DFT results

Crystal  Symmetry  Theory  Theoretical electronic band gap [eV]
TiCr2S6  C2/m  HISS  0.00